Calculated properties

amorphous-Al₂O₃/SnO(001) stack, Sn atom (bonded to 4 O at 2.06 to 2.14 Å and 1 Al at 2.66 Å; 1.9 Å from the defect's centre; 2.0 Å into the SnO from the interface) at a regular Sn-Al bond with added H (charge +1; 0.3 Å into the SnO from the interface) in a stack; HSE06 on HSE06+D3(BJ) geometries (remark: one small model of the interface; the passivant doesn't stay bonded at the defect; the named bond stays whole, and another breaks); IAO atomic charge of tin in the electronic ground state 1.16 e